First-principles data

r2SCAN gives orthorhombic CaCuAsO₅H in P2₁2₁2₁ (600 K) a κ_L,a of 2.1 W/mK, a κ_L along b of 1.9 W/mK and a κ_lat (c axis) of 1.3 W/mK. r²SCAN with spin–orbit coupling predicts that electrons in Rh(SO4)F in P-1 has a maximum PF/τ at 300 K of 20 ×10¹⁰ W/(m K² s), a maximum PF/τ at 600 K of 37 ×10¹⁰ W/(m K² s) and a maximum PF/τ at 900 K of 46 ×10¹⁰ W/(m K² s). r2SCAN predicts that α-HC(NH₂)₂SnI₃ in Amm2 (remark: has imaginary modes; without LO-TO splitting) has an ω_max(Γ) of 3630 cm-1. r2SCAN gives trigonal AlInTeO₆ in P3̄1c (300 K) a size of cubic forces relative to harmonic forces in per cent for classical thermal motion of 12, a percentage of the inverse lifetime of heat-carrying phonons due to four-phonon collisions of 3 and a coherence contribution to lattice thermal conductivity in percent of 2. r²SCAN with spin–orbit coupling gives mobile holes (h⁺) in stetindite (CeSiO₄) a 900 K Seebeck coefficient when doped to 1e+18 carriers per cubic centimeter of 856 μV K⁻¹, a 900 K Seebeck coefficient when doped to 1e+19 carriers per cubic centimeter of 659 μV K⁻¹, a 900 K Seebeck coefficient when doped to 1e+20 carriers per cubic centimeter of 461 μV K⁻¹ and a 900 K Seebeck coefficient when doped to 1e+21 carriers per cubic centimeter of 263 μV K⁻¹. r2SCAN predicts that monoclinic WSrN₃ in C2/m has a phonon cutoff frequency of 998 cm-1, a frequency of the uppermost LO branch as q → 0 of 995 cm-1, a mean phonon frequency of 377 cm-1, a Debye temperature from the mean lattice vibrational frequency of 724 K, a largest gap in the phonon spectrum of 111 cm-1 and a zero-point energy of 70.1 meV per atom. r2SCAN gives Ba3Al10TiO20 in C2/m an average phonon frequency of the Ba atoms of 100 cm-1, an average phonon frequency of the Al atoms of 463 cm-1, an average phonon frequency of the Ti atoms of 324 cm-1 and an average phonon frequency of the O atoms of 479 cm-1. r2SCAN gives orthorhombic SrB₂O₄ in Pbcn a static dielectric constant ε_0 of 6.3.